Computed values

crystal; space group; case; theory; result
Ta3TiW2C3; P3m1, trigonal; -; BEEF-vdW; density of states within about 0.2 eV of the Fermi level 0.500 states/eV per atom
WRh2Al; P4/mmm, tetragonal; -; PET-OMat-S (machine-learned potential); bulk modulus 239 GPa
Na4Cd4P2BiSb; Pm; +3.38% shear strain between [100] and [010]; PET-MAD-S 1.6 (machine-learned potential); "energy relative to the unstrained cell 2.058 meV/atom; shear stress 0.747 GPa"
Ag2BiAsSe4; Imma, orthorhombic; -; LDA; density of states within about 0.4 eV of the Fermi level 0.168 states/eV per atom